| formula | space group | system | method | remark | result |
|---|---|---|---|---|---|
| H at an interstitial site in amorphous Sn-Zn oxide (Sn:Zn = 1:2 at. ratio) | - | mean over samples | DFT (r2SCAN) | a learned potential made the glass; not checked against measurements; the RPA puts such levels lower in energy; some of its traps are shallow in r2SCAN, and may ionise in a larger cell | thermodynamic (+1/-1) level measured downwards from the conduction band minimum, with the site optimized separately for each charge state -0.58 eV |
| w-AlN | - | C_N–Ti_Al center, charge +1, spin 1/2, about C3v symmetry, nucleus: N with 4 Al at 1.89 to 1.90 Å, 3.0 Å from the atom with the most spin, mean of 3 alike | hybrid DFT (HSE06) | - | nitrogen-14 hyperfine interaction tensor eigenvalue closest to zero 1.26 MHz; nitrogen-14 hyperfine interaction tensor eigenvalue with the middle absolute value 1.31 MHz; ¹⁴N HFC tensor principal value of greatest magnitude 9.89 MHz; core-polarization correction to the ¹⁴N Fermi-contact hyperfine coupling -2.73 MHz |
| a-In-Zn-O (cation ratio In:Zn = 1:2) | - | O atom (bonded to 1 In and 3 Zn; 2.73 Å from the defect) at an O vacancy holding one H (charge -1; as H on metal; the missing O was bonded to 2 In and 2 Zn; nearest metals Zn at 1.9 Å, In at 2.1 Å, In at 2.3 Å, Zn at 2.7 Å and Zn at 3.2 Å) | LAK on r2SCAN geometries | such values missed their lab check; a learned potential made the glass; it may ionize in a larger cell; metals trap two of the electrons, and in HSE06 such forms are almost never as stable as charge +1 | ¹⁷O quadrupolar coupling constant C_Q 1.60 MHz |
| α-Al2O3 | - | C_O–Zr_Al center, charge 0, spin 1/2, about C1 symmetry, nucleus: Al with 5 O at 1.87 to 2.05 Å and 1 C at 1.92 Å, 1.92 Å from the atom with the most spin | r2SCAN on HSE06 geometries | - | ²⁷Al quadrupolar coupling constant -12.4 MHz; local spin population from Voronoi analysis 0.002 electrons |
| uncharged 180-degree domain wall in monolayer PbGeSe2 with the SnS structure (Pb and Se below, Ge and Se above) | - | started on a row with a lower metal, two walls per 6 cells | DFT-PBEsol | not checked against measurements; the wall may be at a saddle, and functionals differ widely | domain wall formation energy (< 0 when stripe domains are lower in energy) 35.00 meV/Å; max. polar off-centering between DWs divided by the monodomain value 1.02 |
| the reaction N2H4* → NH2NH* + H* on Ru(10-15) precovered with 1.8 (EtCp) per nm² | - | 1.69 nm² cell | rev-vdW-DF2 | this method missed its lab check on clean surfaces' barriers; the clean surface's cell may differ in width | TS energy shift, covered minus clean surface, gas-referenced 0.52 eV |
| amorphous In-Ga-Zn-O (In:Ga:Zn = 4:1:1) | - | O atom (bonded to 3 In and 1 Ga; 3.88 Å from the defect) at an O vacancy with one H 4.1 Å away (charge -1; as H on metal; the missing O was bonded to 3 In and 1 Ga; the metals nearest to the vacant site are In at 1.6 Å, In at 1.7 Å, In at 2.5 Å, In at 3.3 Å and In at 3.4 Å) | LAK on r2SCAN geometries | such values missed their lab check; a learned potential made the glass; it may ionize in a larger cell; metals trap two of the electrons, and in HSE06 such forms are almost never as stable as charge +1 | ¹⁷O quadrupolar coupling constant C_Q 3.93 MHz |
| OsAl | Pm-3m | helium trapped by the osmium vacancy | DFT (r2SCAN) | not checked against measurements | log₁₀ cv for 50% He trapping at 100 °C (cv in vacancies per host atom) -46.0; log₁₀ cv for 50% He trapping at 400 °C (cv in vacancies per host atom) -25.4; log₁₀ cv for 50% He trapping at 800 °C (cv in vacancies per host atom) -15.9 |
| dissociation of adsorbed CCHCHCO into adsorbed CCHCHC and O on Ir(100) | - | - | optB88-vdW//rev-vdW-DF2 | the same calculation in rev-vdW-DF2 missed its lab check | activation energy from the adsorbed reactant 1.13 eV |
| gaseous Pt(OH)2F4 | - | - | ωB97M-V//ωB97X-D3(BJ) | the singlet is spin-contaminated, so the true gap may be twice this; strong spin-orbit coupling is left out | singlet energy relative to the triplet 8.1 kJ mol⁻¹ |
| bare (110)-oriented RuAl surface | - | ordered monolayer of the thiol C12H26S (R-SH → RS* + ½ H2, R = dodecyl), 3.99 molecules per nm², 1 per cell | BEEF-vdW on rev-vdW-DF2 geometries | not checked against measurements; r2SCAN+rVV10's magnetism here may be an artefact | grafting energy per molecule from the vapour onto the ungrafted surface (favourable when negative) -2.59 eV; φ (uncoated substrate) 4.91 eV |
| amorphous In-Zn oxide (In:Zn = 1:3) | - | O atom (bonded to 2 In and 2 Zn at 1.95 to 2.31 Å), defect-free, quenched sample 7 | LAK on r2SCAN geometries | such values missed their lab check; a learned potential made the glass | ¹⁷O quadrupolar coupling constant C_Q 1.61 MHz |